DFT results

With RPBE//rev-vdW-DF2, we obtain for the reaction Zr(MeCp)2* → Zr(MeCp)* + (MeCp)* on Al-terminated D023-ZrAl3(110) an activation barrier from the adsorbed reactant of 0.60 eV. Calculations on vacant O site near the junction of HfSiO$_4$ with the (001) surface of Si (2.7 Å into the amorphous HfSiO4 from interface 1, the upper (001) face of Si against HfSiO4, total charge 0, reaction: the O vacancy + H2 → 2 H on its cations) with HSE06 + transition-state theory with a kT/h prefactor (remark: one path at one site in one model; an end point may not be fully relaxed; more than one step, with one saddle converged; not checked against measurements) yield a log10 of the zero-point-corrected forward rate per second (at 125 °C) of 4.8 and a log10 of the zero-point-corrected forward rate per second (at 400 °C) of 8.3. Calculations on one adsorbed Ge atom on the bare (100) surface of TaC with r2SCAN+rVV10 (remark: not checked against measurements) yield an adsorption energy from the free atom (negative if bound) of -4.157 eV. Calculations on an O atom (bonded to 2 In and 2 Ga at 1.98 to 2.24 Å) in a-InGaO (In:Ga = 3:1) (quenched structure 7, no defects) with LAK on r2SCAN geometries (remark: such values missed their lab check; a learned potential made the glass) yield a quadrupole coupling C_Q of ¹⁷O of -2.57 MHz. With rev-vdW-DF2 on r2SCAN+rVV10 geometries, we obtain for the reaction Si-N + H2 → Si-H + H-N of one molecule with one Si-N bond in Si$_4$O$_5$N$_2$ glass (one reaction site chosen for its low-lying saddle point, scissile bond 1.8 Å, target Si with a first shell of 3 N and 1 O, leaving N shared by 3 Si at 88° and 129° to the scissile bond) (remark: the same calculation in r2SCAN+rVV10 missed its lab check on reaction energies; a learned potential made the glass) a reaction energy (from the free gas and the empty glass, negative if favourable) of 0.22 eV. With r2SCAN meta-GGA, we obtain for an O atom (bonded to 3 In and 1 Zn; 3.28 Å from the defect) at interstitial H (charge +1; as a hydroxyl; nearest metals Zn at 2.4 Å, In at 2.6 Å, In at 2.7 Å, In at 2.7 Å and Zn at 3.0 Å) in amorphous In-Zn oxide (In:Zn = 2:1) (remark: not checked against measurements; a learned potential made the glass; includes a lasting rearrangement of the glass; without the cell's charged background, about 0.2 eV higher per unit of positive charge; with the core hole its sign may differ) an initial-state O 1s binding-energy shift (relative to its element's mean in the defect-free film) of -0.15 eV and an initial-state O 1s binding-energy shift (relative to the same atom without the defect) of -0.24 eV. Calculations on a shorted capacitor of polar (Pca21) Hf0.5Zr0.5O2 (001) between O-ended IrO2(100) electrodes (8 cation planes thick, ordered alloy, rutile IrO2 strained to fit the film, abrupt single-domain model, polarization counted from cubic fluorite, with 1/2 O added and 1/2 H added for each outermost cation at its top interface, polarized away from the top interface) with LDA on r2SCAN+rVV10 geometries (remark: not checked against measurements; the reference film became distorted at an interface; includes any change in the interface's reconstruction) yield an energy change from the stoichiometric interface (relative to O2 and H2 at 0 K, uncorrected) of -1.37 eV per OH added. With HSE06 hybrid DFT, we obtain for a Si dangling bond (backed by three O) with added F near the interface of nitrided SiO2 on Si(110) (distance from interface 1 into the amorphous SiO$_2$: 6.1 Å) (remark: one site in one model; the site was built around H, so may be tight; a lower structure may be missing; not checked against measurements) a passivation reaction energy (negative if exothermic) exchanging atoms with F2 molecules (Fermi level at mid-gap of Si) of -6.14 eV and a passivation reaction energy (negative if exothermic) from HF, releasing 1/2 H2 (Fermi level at mid-gap of Si) of -3.23 eV. Calculations on an N atom (in C6H18N3Sn; bonded to 2 C and Sn) of reacted Sn(NMe2)4 (split into C6H18N3Sn (on In) and C2H6N (on P)) on bare InP(110) (coverage 0.68 per nm²) with HSE06 ΔSCF on r2SCAN+rVV10 geometries (remark: not checked against measurements; other products may be lower) yield a core-level N 1s binding-energy shift (relative to N bonded to 2 C and Sn in gaseous Sn(NMe2)4) of -1.26 eV. With r2SCAN meta-GGA, we obtain for a Ga atom (neighbours O at 1.77, 1.87 and 1.90 Å; H at 1.74 Å; nearest metal Ga at 3.15 Å; 1.74 Å from the defect) at an O vacancy holding one H (charge +1; as H on metal; the missing O was bonded to 1 In and 2 Ga; nearest metals Ga at 1.8 Å, Ga at 1.9 Å, In at 2.4 Å, Ga at 3.2 Å and Ga at 3.5 Å) in amorphous oxide with a metal composition of In:Ga:Zn = 1:4:1 (remark: such values missed their lab check; a learned potential made the glass) a quadrupole coupling C_Q of ⁷¹Ga of -24.8 MHz and a field-gradient asymmetry η of 0.79. With r2SCAN+rVV10, we obtain for S replacing O near the interface of amorphous HfO$_2$ on a single WS$_2$ layer (layer: amorphous HfO$_2$, distance from interface 1: 0.7 Å, bonded atoms: 2 Hf) (remark: one site in one model; shallow levels aren't counted) a stable charge with the Fermi level at the VBM of monolayer WS2 of 2 e and a stable charge with the Fermi level at the CBM of monolayer WS2 of 0.00 e. With HISS, we obtain for a vacancy of Hf next to a vacancy of O in monoclinic HfO2 (P21/c) (on the O site with 3 Hf neighbours at a mean 2.08 Å, net spin 0 μB at charge -2 and 1 μB at charge -3, in a metastable form at charge -2) a mass-weighted displacement ΔQ between the charge states (-2/-3) of 3.56 amu^½ Å and a largest displacement of an atom between the charge states (-2/-3) of 0.18 Å. With DFT-LDA, we obtain for a bilayer of H-MoSeTe (Se-Mo-Te from the bottom) in AbA BcB stacking (anion positions in capital letters, lowest atomic plane first) (remark: not checked against measurements) an interlayer spacing between the facing atomic planes of 3.130 Å, an electrostatic potential step (vacuum above minus below) of 1171.3 mV, an interlayer shear mode of rigid layers of 20.4 cm-1 and an interlayer breathing mode of rigid layers of 28.7 cm-1. With r2SCAN meta-GGA, we obtain for an added nitrogen atom in amorphous W$_{64}$B$_{20}$N$_{16}$ (one simulation cell, preferred (lowest-energy) site, with W at 2.07, 2.08, 2.13, 2.25, 2.32 Å) (remark: a most stable site has a host atom moved to another place, and a lower one may have been missed; a learned potential made the glass) a vibrational frequency of N in the fixed host (lowest of three modes) of 386 cm⁻¹, a vibrational frequency of N in the fixed host (middle of three modes) of 501 cm⁻¹ and a vibrational frequency of N in the fixed host (highest of three modes) of 542 cm⁻¹. With HSE06 on r2SCAN geometries, we obtain for a Ga atom (bonded to 4 O; 3.11 Å from the defect) at interstitial H (charge -1; as a hydroxyl; nearest metals Ga at 2.3 Å, Ga at 2.4 Å, Ga at 2.4 Å, Zn at 2.7 Å and Ga at 3.1 Å) in amorphous Ga-Zn oxide (Ga:Zn = 5:1) (remark: such values missed their lab check; a learned potential made the glass; metals trap two of the electrons; includes a lasting rearrangement of the glass) a quadrupole coupling C_Q of ⁷¹Ga of -26.1 MHz. With DFT (PBEsol), we obtain for arsenic interstitial migration in rhombohedral lanthanum aluminate (path: the lowest for long-range travel, charge -1) (remark: rough, as the host's stress is far from linear; depends on the cell's size; a rival form or path lies close; not checked against measurements) a lowest principal value of the saddle's elastic dipole less the ground state's orientation average (positive if it expands the crystal) of -1.3 eV, a middle principal value of the saddle's elastic dipole less the ground state's orientation average (positive if it expands the crystal) of 13.0 eV and a highest principal value of the saddle's elastic dipole less the ground state's orientation average (positive if it expands the crystal) of 14.9 eV. Calculations on a nearest-neighbor Hf$_{\mathrm{Si}}$–O$_{\mathrm{N}}$ pair in β-silicon nitride (charge -3, on the N site with 3 Si at 1.73 to 1.74 Å, atom: O with 1 Si at 1.65 Å and 1 Hf at 1.99 Å, part of the defect) with r2SCAN ΔSCF (remark: such values missed their lab check) yield a core-level O 1s binding-energy shift (relative to O on N's site at charge +1) of -5.99 eV, an initial-state part of the O 1s shift (relative to O on N's site at charge +1) of -5.58 eV and a final-state (screening) part of the O 1s shift (relative to O on N's site at charge +1) of -0.41 eV. With HSE06 hybrid DFT, we obtain for Be on Ga's site next to interstitial Li in zinc-blende GaAs (F-43m) (in its lowest form at each charge) a change in formation energy at a hydrostatic volume change of -1.5% (charge 0) of -45 meV, a change in formation energy at a hydrostatic volume change of +1.5% (charge 0) of 42 meV, a change in formation energy at -2% biaxial strain in the (001) plane in the most favourable orientation (charge 0) of -69 meV, a change in formation energy at +2% biaxial strain in the (001) plane in the most favourable orientation (charge 0) of 63 meV, a change in formation energy at -1% strain under uniaxial stress along [110] in the most favourable orientation (charge 0) of -19 meV and a change in formation energy at +1% strain under uniaxial stress along [110] in the most favourable orientation (charge 0) of 13 meV. With r2SCAN meta-GGA, we obtain for GaAs (F-43m) with Ca on 3.12% of the Ga sites (6.9×10²⁰ cm⁻³) (periodic array of neutral dopants, at the undoped r2SCAN lattice, no spin-orbit coupling) (remark: not checked against measurements) a Fermi level below the valence band edge (undoped host with as many holes in jellium) of 0.224 eV. Calculations on a nearest-neighbor P$_{\mathrm{Ge}}$–V$_{\mathrm{O}}$ pair in alpha-quartz germanium dioxide (charge -1, atom: O with 1 P at 1.48 Å, part of the defect) with PBEsol ΔSCF on r2SCAN geometries (remark: such values missed their lab check) yield a core-level O 1s binding-energy shift (relative to the perfect crystal) of -1.33 eV. With r2SCAN meta-GGA, we obtain for a nearest-neighbor B$_{\mathrm{C}}$–Ge$_{\mathrm{C}}$ pair in cubic diamond (carbon) (lowest-energy configuration for each charge state) (remark: the pair may not be bound) a transition level above valence band (0/-1) of 1.15 eV, a pressure coefficient of the transition level's height above the valence band (0/-1) of 2 meV/GPa and a pressure coefficient of the transition level's depth below the conduction band (0/-1) of 3 meV/GPa. Calculations on atomic H on Si-terminated IrSi(011) (b < a < c setting) with 5.1 F per nm² preadsorbed (surface cell area 1.57 nm²) with r2SCAN+rVV10//rev-vdW-DF2 (remark: the same calculation in rev-vdW-DF2 missed its lab check on clean surfaces) yield a formation energy (against H2(g)) of -0.76 eV and a change in adsorption energy from the clean surface (positive if weaker) of -0.23 eV. With r2SCAN meta-GGA, we obtain for rhodium diffusion via vacancies in tungsten (Pm-3n) (replacing tungsten, with a tungsten-site vacancy as its partner) a Bader charge of Rh (at the transition state) of -0.89 e, a magnetic moment of Rh (at the transition state) of 0 μB, a relaxation volume (at the transition state) of -8.1 Å³ and a shortest Rh-W distance (at the transition state) of 2.51 Å. Calculations on an m-Hf$_{0.5}$Zr$_{0.5}$O$_2$ (001) slab in vacuum (P21/c, 6 cation layers) (alternate Hf and Zr planes, 2×1 cell, no passivation, 1 Be for Hf and 1 V_O per 53 Å² of cell area, dopants in the topmost cation layer of the face with the lower vacuum level before doping) with r2SCAN+rVV10 (remark: not checked against measurements) yield a solution energy (taking up wurtzite BeO and giving off monoclinic HfO2) of 0.483 eV per Be and a change on doping in the vacuum-level step (face with the higher vacuum level before doping minus face with the lower vacuum level before doping) of 0.23 eV. Calculations on Be-substituted AlSb (F-43m, Al-site dopant fraction 6.25%, dopant concentration 1.1×10²¹ cm⁻³) (non-SOC calculation, ordered array of charge-neutral dopants, undoped r2SCAN+rVV10 cell parameters) with LAK on r2SCAN geometries (remark: not checked against measurements) yield a number of free holes per dopant of 1. With HSE06 on r2SCAN geometries, we obtain for an In atom (bonded to 6 O; 3.96 Å from the defect) at interstitial H (charge -1; as H on metal; nearest metals Zn at 1.7 Å, In at 1.9 Å, In at 2.2 Å, In at 2.8 Å and In at 3.2 Å) in amorphous oxide with a metal composition of In:Ga:Zn = 3:1:2 (remark: such values missed their lab check, which had only other elements; a learned potential made the glass; usually not the lowest form at this charge; the sign means little, as η is near 1) a quadrupole coupling C_Q of ¹¹⁵In of 138 MHz. Calculations on CH$_3$OH* dissociation to CH$_3$O* and H* on the Ru(0001) surface at a Cp precoverage of 1.9 nm⁻² (surface cell area 1.59 nm²) with rev-vdW-DF2 (remark: this method missed its lab check on clean surfaces' barriers; any barrier to entering the layer is left out) yield an energy of the transition state relative to the gas-phase reactant of -0.11 eV. With ωB97M-V/SMD//B3LYP-D4, we obtain for the breaking of the Ge-O bond in a cluster model of GeO$_2$, Ge(OH)$_3$-OGe(OH)$_3$, on reaction with F⁻ in the aqueous phase (associative attack at 1 molar etchant, with 2 more water molecules included explicitly) (remark: this method missed its lab check; the change with temperature is unreliable) a Gibbs energy barrier at 80 °C (largest rise from the reactants or any minimum reached first) of 58.1 kJ/mol and a log10 of the Eyring rate per bond in s⁻¹ (80 °C, 1 mol/L of etchant) of 4.3. Calculations on an O atom (of a hydroxyl; neighbours Ga at 1.88 Å (which has 4 O), Zn at 1.98 Å (4 O); H at 1.037 Å; 1.04 Å from the defect) at interstitial H (charge +1; as a hydroxyl; nearest metals Ga at 2.3 Å, Zn at 2.4 Å, Ga at 2.4 Å, Ga at 2.6 Å and Zn at 2.7 Å) in amorphous Ga-Zn oxide (Ga:Zn = 1:2) with HSE06 on r2SCAN geometries (remark: such values missed their lab check; a learned potential made the glass) yield a quadrupole coupling C_Q of ¹⁷O of 5.45 MHz and a field-gradient asymmetry η of 0.01. With LAK ΔSCF on r2SCAN geometries, we obtain for an O atom (bonded to 1 H at 1.01 Å, 1 Ti at 2.05 Å and 2 Hf at 2.33 to 2.34 Å; bonded to the added H; 2.2 Å into the monoclinic HfO2(010) from the electrode's outer plane) at H on O's site (2.0 Å into the monoclinic HfO2(010) from the electrode's outer plane) in a stack of stack of HfO$_2$ (monoclinic, (010) orientation) between TiN(001) electrodes with its oxygen content raised by 7.5 atoms/nm² (remark: atoms' shifts narrowly missed their lab check; one small model of the interface; includes a wider rearrangement of the stack; atoms move off their sites; the shift's zero is unsure by a few tenths of an eV) a core-level O 1s binding-energy shift (relative to the mean line 3 to 5.5 Å from the metal in the monoclinic HfO2(010) without the defect) of 0.48 eV. Calculations on a nearest-neighbor Li$_{\mathrm{Al}}$–Sc$_{\mathrm{Al}}$ pair in wurtzite aluminum nitride (P6$_3$mc) (charge 0, spin 1, about Cs symmetry, nucleus: N with 2 Al at 1.83 Å, 1 Li at 1.96 Å and 1 Sc at 2.02 Å, 3.17 Å from the atom with the most spin) with r2SCAN on HSE06 geometries yield a quadrupole coupling eQVzz/h of ¹⁴N of -1.49 MHz and a net spin on the atom (in its Voronoi cell) of 0.219 electrons. Calculations on a C atom (in a molecule with no bond to the surface; bonded to H, 2 C and Ru; C-C 1.41 to 1.42 Å, C-Ru 2.25 Å; one of 6 alike) of intact adsorbed (benzene)(1,3-cyclohexadiene)ruthenium on amorphous Al2O3 with 7.2 OH per nm² (coverage 0.90 per nm²) with PBEsol ΔSCF on r2SCAN+rVV10 geometries (remark: not checked against measurements; one small patch, and a learned potential made the glass; the surface is metastable, as it has a lower form) yield a core-level C 1s binding-energy shift (relative to C bonded to H, 2 C and Ru in gaseous Ru(C6H6)(chd), a mean over 6 such atoms) of -0.59 eV.